Task: estimate the TASK on r2SCAN geometries result for Ga-site-doped GaAs (F-43m) with 6.9×10²⁰ Hg atoms per cm³ (3.12% of that sublattice) (periodic neutral impurities, r2SCAN lattice of the undoped host, spin-orbit coupling neglected) (remark: the same calculation in HSE06 missed its lab check).
Answer: band-filling shift of the absorption edge for as many holes in the rigid bands of the dopant-free host 0.421 eV, optical effective mass of the undoped host at the same hole concentration in the rigid-band approximation 0.400 m₀ and rigid-band unscreened plasma energy of the pristine host at equal hole density 1.54 eV